Task: estimate the r²SCAN with HSE06 band edges result for Ti on Si's site in alpha-Si3N4 (space group P31c) (on the 6c site with 4 N neighbours at a mean 1.74 Å) (remark: less sure for a partly filled d or f shell; may be too deep; the host's gap may be too narrow; this method missed its lab check).
Answer: transition level above valence band (0/-1) 4.18 eV and transition level below conduction band (0/-1) 1.95 eV

Task: estimate the G0W0@r²SCAN + r²SCAN relaxation energies result for the point defect Pt_{Al} in ordered Ga₀.₁₂₅Al₀.₈₇₅N (space group Cm, No. 8) (alloy with ordered site occupancy, 2a crystallographic site with 4 adjacent nitrogen atoms, 1.90 Å away on average) (remark: spin-orbit coupling matters here, and is left out; less sure for a partly filled d or f shell; a charge may not be stable; an unsure finite-size correction; the host's gap may be too narrow; not converged with the cell's size; not checked against measurements).
Answer: transition level above valence band (+3/+2) 0.07 eV

Task: estimate the HSE06 result for F on Te's site in free-standing monolayer 2H-WTe2 (remark: such values missed their lab check).
Answer: transition level above valence band (+1/0) 0.60 eV, transition level below conduction band (+1/0) 0.93 eV, transition level relative to the vacuum level (+1/0) -4.40 eV, transition level above valence band (0/-1) 1.38 eV, transition level below conduction band (0/-1) 0.15 eV and transition level relative to the vacuum level (0/-1) -3.62 eV

Task: estimate the HSE06 result for the point defect Cd_{Al} in 2H-AlN (net magnetization 2 μB (q = +1), 1 μB (q = 0)).
Answer: transition level above valence band (+1/0) 0.36 eV and transition level below conduction band (+1/0) 5.23 eV

Task: estimate the r²SCAN result for a vacancy of O in HfZrO4 (space group Pc) (on the O site with 2 Hf + 2 Zr neighbours at a mean 2.19 Å, net spin 1 μB at charge -1 and 0 μB at charge -2) (remark: one charge would lose its carrier to a band; this method missed its lab check).
Answer: transition level above valence band (-1/-2) 4.48 eV and transition level below conduction band (-1/-2) -0.01 eV

Q: What does r²SCAN with HSE06 band edges give for the point defect Znᵢ in CuAu-I Ga₀.₅Al₀.₅As (chemically ordered alloy) (remark: a lower state may be missing; a charge may not be stable)?
A: The transition level above valence band (+2/+1) is 1.01 eV, the transition level below conduction band (+2/+1) is 0.84 eV, the transition level above valence band (+1/0) is 1.21 eV and the transition level below conduction band (+1/0) is 0.64 eV.

Task: estimate the r²SCAN+rVV10 + spin-orbit coupling result for a vacancy of S in free-standing monolayer MoS2 (2H) under 2% biaxial compression (remark: such values missed their lab check).
Answer: transition level above valence band (0/-1) 1.59 eV, transition level below conduction band (0/-1) 0.33 eV and transition level relative to the vacuum level (0/-1) -4.44 eV

Task: estimate the DD-r²SCAN result for the (O_{P} + Si_{Ga}) complex in zinc-blende GaP (space group F4̄3m, No. 216) (energetically preferred configuration in each charge state) (remark: the pair may not be bound; not checked against measurements).
Answer: transition level above valence band (+2/0) 0.89 eV, pressure coefficient of the transition level's height above the valence band (+2/0) -44 meV/GPa and pressure coefficient of the transition level's depth below the conduction band (+2/0) 26 meV/GPa

Q: What does r²SCAN with HSE06 band edges give for interstitial Mo in alpha-quartz GeO2 (space group P3121) (remark: a lower state may be missing; less sure for a partly filled d or f shell; an unsure finite-size correction; the carriers may be the host's own; a charge may not be stable; the host's gap may be too narrow)?
A: The transition level above valence band (+6/+5) is 0.66 eV and the transition level below conduction band (+6/+5) is 4.82 eV.

Q: What does G0W0@r²SCAN + r²SCAN relaxation energies give for the point defect W_{Al} in YAl₃N₄ (space group Cm, No. 8) (alloy with ordered site occupancy, 2a crystallographic site with 4 adjacent nitrogen atoms, 1.96 Å away on average) (remark: spin-orbit coupling matters here, and is left out; less sure for a partly filled d or f shell; an unsure finite-size correction; the host's gap may be too narrow; not converged with the cell's size; not checked against measurements)?
A: The transition level above valence band (+3/+2) is 1.86 eV.

Task: estimate the rev-vdW-DF2 result for S vacancy in freestanding monolayer GaS (remark: such values missed their lab check).
Answer: transition level above valence band (0/-1) 2.10 eV, transition level below conduction band (0/-1) 0.33 eV, transition level relative to the vacuum level (0/-1) -4.35 eV, transition level above valence band (-1/-2) 2.82 eV, transition level below conduction band (-1/-2) -0.39 eV and transition level relative to the vacuum level (-1/-2) -3.63 eV

Task: estimate the DD-RSH-CAM + a hydrogenic model with r²SCAN's band mass result for the point defect Si_{Te} in trigonal Te (space group P3₁21, No. 152) (remark: an unsure finite-size correction; not converged with the cell's size; spin-orbit coupling matters here, and is left out; this method missed its lab check).
Answer: transition level above valence band (0/-1) 0.00 eV and transition level below conduction band (0/-1) 0.44 eV

Task: estimate the dielectric-dependent range-separated hybrid r²SCAN result for an adatom of O on free-standing monolayer 2H-MoSe2 (remark: the defect holds the carrier little better than the perfect sheet does; the same atoms are lower as another defect; a charge is only barely stable; such values missed their lab check).
Answer: transition level above valence band (0/-1) 2.41 eV, transition level below conduction band (0/-1) 0.02 eV and transition level relative to the vacuum level (0/-1) -3.57 eV

Task: estimate the HSE06 result for the point defect Y_{Hf} in ferroelectric orthorhombic HfO₂ (remark: the host's gap may be too narrow; not checked against measurements).
Answer: transition level above valence band (+1/-1) 0.75 eV and transition level below conduction band (+1/-1) 5.33 eV

Q: What does r²SCAN+rVV10 give for the Cl adatom defect in free-standing monolayer h-BN (remark: such values missed their lab check)?
A: The transition level above valence band (0/-1) is 1.74 eV and the transition level relative to the vacuum level (0/-1) is -4.30 eV.

Task: estimate the r²SCAN result for the (Hᵢ + Oᵢ) complex in alpha-quartz SiO₂ (space group P3₂21, No. 154) (spin state with total moment 1 μB for defect charge 0 and 0 μB for defect charge -1, metastable form of the defect at charge 0) (remark: this method missed its lab check).
Answer: transition level above valence band (0/-1) 1.81 eV and transition level below conduction band (0/-1) 4.80 eV